Computed values

PET-OMat-S (machine-learned potential) predicts that InBPAs [Pmm2] has a shear modulus (Hill average) of 26.12 GPa and a Young's modulus (Hill average) of 70.75 GPa.
PBEsol+SOC gives YLuAsBi [R3m] a calculated band gap of 0.00 eV.
r2SCAN meta-GGA gives LiInO2 [P6_3/mmc] a volume of 13.5 Å³ per atom.
PET-MAD-S 1.6 (machine-learned potential) predicts that TiNbAl6 [C2/m] has a bulk modulus of 110 GPa.